Calculated properties

## Sb substituting for Si at the coincidence interface of tetragonal MoSi2(110) with two sheets of graphene, most stable site, one solute atom per 0.71 nm², matched at 4:13 surface cells, rotated by 13.9°, graphene strained by 2.1% and 1.8%
r2SCAN+rVV10 results
remark: an idealized interface, with no sites tried inside the graphene
shortest Sb-Si distance from the solute: 2.71 Å
shortest Sb-Mo distance from the solute: 2.74 Å
shortest Sb-C distance from the solute: 2.94 Å
Bader charge of the Sb solute: -0.05 e
Hirshfeld magnetic moment of the Sb solute: 0.00 μB
Voronoi volume of the Sb solute: 18.9 Å³

## MoP (P-6m2), dissolved Hf, rich limits set by the pure elements or spontaneous vacancies, ignoring other compounds
DFT (r2SCAN) results
remark: this method missed its lab check; this route is in doubt
equilibrium activation energy of diffusion by Mo vacancies, from its most stable site (Mo-rich): 6.28 eV
equilibrium activation energy of diffusion by Mo vacancies, from its most stable site (P-rich): 4.87 eV

## CdSe (P6₃mc, hexagonal), Zn replacing Cd at the I2 fault, (0001) plane,, in the q = 0 charge state
r2SCAN (VASP) results
relaxation volume (far from the fault): -13.9 Å³

## monoclinic ZrO₂ (P2₁/c, monoclinic), complex of a niobium substitutional on zirconium and an oxygen-site vacancy, charge -1, spin 1, on the O site with 4 Zr at a mean 2.21 Å, about C1 symmetry, nucleus: Nb with 6 O at 2.12 to 2.27 Å, part of the defect and with the most spin
DD-PBE0 on HSE06 geometries results
remark: transition-metal guests' couplings missed their lab check; much of the isotropic part may be the PAW potential's error; the PAW potential put a test molecule's isotropic part far off; the orbital term is left out, and may be large
isotropic ⁹³Nb hyperfine coupling a: -169 MHz

## amorphous SiO₂ surface bearing 4.1 OH groups per nm², reaction O-H* + O-NbCl4* → (O)2NbCl3* + HCl (later ligand exchange; following O-H* + NbCl5 → O-NbCl4* + HCl; the grafted Nb is bonded to one O and one OH of the surface), slab model with a 1.45 nm² lateral cell
transition-state theory on HSE06-D3(BJ)//r2SCAN+rVV10 results
remark: r2SCAN+rVV10 missed its lab check on barriers; a higher saddle may lie on the way; one patch of a glass that a learned potential made; the products lie above the transition state
log10 of the rate constant of crossing the barrier in s⁻¹ (100 °C): 5.9
log10 of the rate constant of crossing the barrier in s⁻¹ (200 °C): 7.3
log10 of the rate constant of crossing the barrier in s⁻¹ (300 °C): 8.1
log10 of the rate constant of crossing the barrier in s⁻¹ (400 °C): 8.8

## a Si vacancy near the interface of HfO2 on Si(001), 0.3 Å into the Si from interface 2, the lower (001) face of Si against HfO2, at a site bonded to 2 O + 2 Si
HISS results
remark: one site in one model; includes a wider rearrangement of the stack; not converged with the cell's size; the same calculation in HSE06 missed its lab check
effective correlation energy U (charge -1): 0.05 eV
effective correlation energy U (charge -2): 0.77 eV

## Si(110) covered with hydrogen except at the reacting site, band of the Si-H stretch of SiH bonded to Ge and two Si (one mode per cell) at the reacting site after the step Br* + H* → HBr(g) (at two bonded surface atoms (Ge-Br and Ge-H)), computational cell 1.3 nm² in area
DFT (PBEsol) results
remark: not checked against measurements; the product may have lower forms
infrared intensity (per cell, field normal to the surface): 6.7 km/mol

## HfSiO₄ (I4₁/amd, tetragonal), complex of an aluminum substitutional on silicon and a lanthanum substitutional on hafnium, charge -1, spin 1/2, about C1 symmetry, nucleus: Si with 4 O at 1.62 to 1.64 Å, 2.95 Å from the atom with the most spin
DD-PBE0 on HSE06 geometries results
remark: the isotropic part lacks core polarization
isotropic ²⁹Si hyperfine coupling a: 6.12 MHz
axial ²⁹Si hyperfine coupling b (A∥ = a + 2b): -0.49 MHz